Simulation summary

- Y₂O₃ in the amorphous state, one He atom, at one cell's bottleneck, in a ring of 3 Y and 3 O atoms, centred 1.93 Å from the nearest atom of the undisturbed glass, closest contact He to O 2.12 Å: r2SCAN+rVV10 (remark: a learned potential made the glass) hop length 6.6 Å, maximum net host-atom displacement Δr_max for the jump 0.2 Å, barrier height of that single hop above the higher of its two minima, at coarser numerical settings 0.94 eV, single-hop migration barrier from the deeper site (coarser settings) 1.14 eV